compound; symmetry; case; functional; remark; result; measured
Be2SeS; Pmn21; -; HSE06; -; "computed minimum direct energy gap 4.29 eV; density 3.42 g cm⁻³; energy relative to the most stable decomposition products 23 meV/atom"; -
InF3; R-3c; -; HSE06+D3; -; E_f -2.6 eV atom⁻¹; formation enthalpy = -1189.9 kJ/mol (298 K)
(110) orthorhombic ZnInGa2As3Te surface; No. 36; against: TiO2; HSE06, as a correction to r²SCAN; -; "ionisation energy calculated with HSE06 5.15 eV; EA (HSE06) 4.05 eV"; -
orthorhombic CrOF; No. 59; -; r²SCAN+U+rVV10; -; net magnetization 0.0 Bohr magnetons per atom; -
Th3MnSi5; Imma; -; r2SCAN; -; average volume per atom 21 Å3/atom; -
orthorhombic Al3BN4; No. 31; Cu interstitial; r²SCAN, against HSE06's band edges; -; "donor transition level below the conduction band minimum 2.39 eV; acceptor ionization energy 4.49 eV; ionization energy of the deepest defect level, measured from the nearer band edge 2.39 eV"; -
(221) B2 strontia surface; -; -; r2SCAN; perhaps lowered by a distortion; surface energy σ 0.8 J/m2; -
tetragonal MgZn2Be2Te5; No. 119; -; SCAN; -; net magnetization 0.0 Bohr magnetons per atom; -
YMg3(AsO4)(SO4)3; P-4m2; (100) surface; r2SCAN; -; surface energy σ 0.5 J/m2; -
monoclinic Cu2CdTiO4; No. 13; -; HSE06; -; average volume per atom 13 Å3/atom; -
(110) cubic ScCo2Al surface; No. 225; -; r2SCAN; -; work function φ 4.3 eV; -
NiPdTe; P4/nmm; (001) surface; learned potential, on a structure that it relaxed and DFT didn't; -; MLIP adsorption energy of OH at the MLIP-relaxed geometry, without DFT relaxation 1.19 eV; -